DFT results

AuTa (No. 129) by optB88-vdW (remark: doubtful) → N(E) within ~0.2 eV of EF 0.800 states/eV per atom
Ti2WSi6 (C222) by N12-SX → N(E) within ~0.2 eV of EF 0.198 states/eV per atom
CrB-type BV (No. 63), -2.4% [010] uniaxial strain by HSE06 hybrid DFT → N(E) within ~0.2 eV of EF 0.200 states/eV per atom, mean Fermi velocity ⟨vF⟩ 4.677 10⁵ m/s, E(ε) − E(0) 11.67 meV/atom, longitudinal stress in uniaxial tension (+) or compression (−) -18.17 GPa
Al₇GaSr₂ (No. 115) by DFT (PBEsol) → N(E) within ~0.2 eV of EF 0.236 states/eV per atom